| Crystal | Space group | Theory | Result |
|---|---|---|---|
| BeAlGe2AsTe | P3m1 | r²SCAN+rVV10 | shear modulus 45 GPa; Young's modulus 111 GPa |
| GdMgAlO$_{4}$ (gadolinium magnesium aluminum oxide) | P2$_{1}$/c | DFT-HSE06 | calculated band gap 4.70 eV |